orthorhombic La3SbSe6 (Cmc21); r2SCAN+rVV10; nearest-neighbour bond length d(Sb–Se): 2.63 angstrom; nearest-neighbour bond length d(La–Se): 2.95 angstrom
ZrZnSb2 (P4/mmm); r²SCAN; Sb–Sb nearest-neighbor distance: 3.01 angstrom; nearest-neighbour bond length d(Zr–Zn): 3.02 angstrom
La4AsPSe2 (P2/m); r2SCAN+rVV10; nearest-neighbour bond length d(La–P): 2.98 angstrom; nearest-neighbour bond length d(La–As): 3.02 angstrom; nearest-neighbour bond length d(La–Se): 3.08 angstrom
tetragonal ordered Ni3Sb0.8As0.2 (P4/mmm); r²SCAN; nearest-neighbour bond length d(Ni–As): 2.50 angstrom; Ni–Ni nearest-neighbor distance: 2.50 angstrom; nearest-neighbour bond length d(Ni–Sb): 2.60 angstrom